DFT results

Calculations on NbCoB (space group P-62m) (compare: mixture) with DFT (LDA) yield a computed LDA band gap of 0.00 eV.
With DFT (LDA), we obtain for HfMnB4 (space group Pbam) (compare: mixture) a computed LDA band gap of 0.00 eV.